First-principles data

- CuIrF6 in #2, T = 300 K: r2SCAN median phonon group velocity (heat-carrying modes, κ_max direction) 2.7 km s⁻¹, κ-weighted median phonon lifetime for transport along the most conductive direction 8.4 ps
- Y2Te3 in #12, T = 600 K: r2SCAN+rVV10 frequency below which phonons contribute 50% of κL 34 cm⁻¹, frequency below which phonons contribute 90% of κL 99 cm⁻¹
- Co6Ge2B in #38: PBEsol electron-phonon resistivity at 300 K 170.0 μΩ cm
- NaBa4Sb3O12 in Im-3m: r2SCAN (remark: without LO-TO splitting) highest-frequency Γ mode without LO–TO splitting 752 cm⁻¹
- SrO3 in Aea2, holes: r2SCAN+SOC thermopower at 300 K for a doping level of 1e+18 cm⁻³ 593 uV/K, thermopower at 300 K for a doping level of 1e+19 cm⁻³ 395 uV/K, thermopower at 300 K for a doping level of 1e+20 cm⁻³ 206 uV/K, thermopower at 300 K for a doping level of 1e+21 cm⁻³ 66 uV/K
- BaFeF6 in #166: r2SCAN+U E_form -2.97 eV atom⁻¹
- ordered Cd0.5Zn0.5Te0.75Se0.25 in #5: r2SCAN+SOC intrinsic carrier density at 600 K 1.6e+14 per cm³, intrinsic carrier density at 900 K 1.4e+16 per cm³
- UN2 in Fm-3m: HSE06 high-frequency dielectric constant 14.9, index of refraction 3.86, birefringence 0.000, below-gap reflectance 0.346, electronic polarizability 7.16 Å³ per formula unit